DFT results

Ge–Te glass (35 at.% Ge and 65 at.% Te) by r²SCAN with HSE06's shift (remark: a learned potential made the glass; this method failed a lab check: Tauc gap, between like materials) → calculated Tauc gap 0.382 eV
silicon barium boron oxide glass (Ba/(Si+Ba+B) = 0.15, B/(Si+Ba+B) = 0.11) by r²SCAN+rVV10 (remark: a learned potential made the glass) → Cahill-Pohl minimum thermal conductivity at 300 K 0.88 W/(m K), Cahill-Pohl minimum thermal conductivity at high temperature 0.97 W/(m K), longitudinal speed of sound 4.94 km/s, transverse speed of sound 2.84 km/s
amorphous Nb58Ti27Ga15 oxide by r²SCAN+rVV10 (remark: a learned potential made the glass; this method failed its lab check; its conductivities tend to be low) → Allen-Feldman thermal conductivity (600 K) 1.00 W/(m K)
In-Sn-Zn-O glass (cation ratio In:Sn:Zn = 72:22:6) by r²SCAN+rVV10 (remark: a learned potential made the glass) → density 6.74 g/cm³